Computed values

Formula, Symmetry, Case, Theory, Remark, Result
Ag₂HgSiSSe₃, No. 8, "Br-for-S substitution, substitution level 1/4", DFT-PBEsol, -, computed energy gap between occupied and unoccupied states 0.000 eV
AgOF, C2/m, -, HISS, doubtful, computed smallest direct gap 1.631 eV
LiAg₂BiCl₆, No. 146, -, DFT-r2SCAN, -, computed widest band gap in the vicinity of the Fermi level 3.406 eV; computed energy gap between occupied and unoccupied states 3.406 eV
LaPd₆Bi, No. 123, "neutral La vacancy, 32-atom simulation cell", DFT-PBEsol, -, "near-Fermi-level density of states (DOS, window half-width ≈ 0.4 eV) 0.485 states/eV per atom"